Calculated properties

At the r2SCAN meta-GGA level, the (101) anticotunnite lithium oxide surface (Li2O termination above Li) (remark: The electron affinity lies outside the usual range, so it may be wrong) shows an outer atoms move out from slab middle (O) of 0.06 Å.
According to r2SCAN meta-GGA, the (100) InPd2Ho2 surface in P4/mbm (a half layer of In termination above Pd) has an outer atoms move out from slab middle (In) of -0.26 Å.
At the r2SCAN meta-GGA level, the (011) Zn9Ag2Y3 surface in Immm (a half layer of Zn termination above Zn and YAgZn) shows an outer atoms move out from slab middle (Zn) of -0.31 Å.
According to r2SCAN meta-GGA, the (001) AgSrSF surface in P4/nmm (a half layer of Ag termination above S) has an outer atoms move out from slab middle (Ag) of -0.63 Å.
At the r2SCAN+U level, the (100) CrRb2F5 surface in Pnma (Rb (out of RbCr) termination above 2 F, F, Cr (out of RbCr), Rb2F4 and RbCr) shows an outer atoms move out from slab middle (Rb) of -0.02 Å.
At the r2SCAN+rVV10 level, the (210) surface of rock-salt SrTe in Fm-3m (ending in half a plane of SrTe over SrTe) shows an outer atoms move out from slab middle (Sr) of -0.15 Å and an outer atoms move out from slab middle (Te) of 0.08 Å.
At the r2SCAN meta-GGA level, the (001) Nb3P surface in P4_2/n (Nb (out of NbP) termination above P (out of NbP) and 2 Nb) shows an outer atoms move out from slab middle (Nb) of -0.32 Å.
At the r2SCAN meta-GGA level, the (01-12) Chevrel-phase Mo3Te4 surface (Te termination above a half layer of Te and Mo) shows an outer atoms move out from slab middle (Te) of -0.02 Å.
At the r2SCAN meta-GGA level, the (110) La4As2O3S6 surface in Iba2 (S termination above As and S) shows an outer atoms move out from slab middle (S) of -0.28 Å.
At the r2SCAN meta-GGA level, the (102) CuZrSiAs surface in P4/nmm (CuSi termination above Zr) shows an outer atoms move out from slab middle (Si) of -0.11 Å and an outer atoms move out from slab middle (Cu) of -0.23 Å.
At the r2SCAN+rVV10 level, the (001) surface plane of tin selenohypodiphosphate (Sn2P2Se6) in P2_1/c (Se termination above Sn) shows an outer atoms move out from slab middle (Se) of 0.12 Å.
At the r2SCAN+rVV10 level, the (010) NH4SnSO4F surface in P2_1/c (SnO termination above SO) shows an outer atoms move out from slab middle (Sn) of -0.11 Å and an outer atoms move out from slab middle (O) of -0.02 Å.